DFT results

LDA predicts that a neutral Y vacancy in Y6In2NO [Fm-3m] (40-atom cell) has a DOS within ~0.4 eV of EF of 0.485 states/eV per atom.